Computed values

compound	method	remark	reaction enthalpy at 298 K [kJ/mol]
gas-phase ligand-exchange reaction MoO₂I₂ + Si₂H₆ → MoH(O)₂I + SiH₃SiH₂I	r2SCAN-D4//ωB97X-D3(BJ)	not checked against measurements	63.4